Calculated properties

With r2SCAN+rVV10, we obtain for a 3-atom Mo cluster on monolayer MoTe2 (unreacted with the surface) (remark: this method missed its lab check; the flat form isn't level) an energy of the heaped or upright form less the flat-lying form of 0.22 eV. Calculations on a C atom (bonded to 3 H and C) of intact adsorbed EtCOOH on uncovered (111) face of copper (adsorbed at an areal density of 1.14/nm²) with PBEsol ΔSCF on r2SCAN+rVV10 geometries (remark: its lab check passed, but had no case like this; the hole is probably overscreened in this small cell; a charge-transfer final state, so the main line may lie higher) yield a C 1s core-electron binding energy (CEBE) from E_F on a scale anchored to one measured line of 285.82 eV.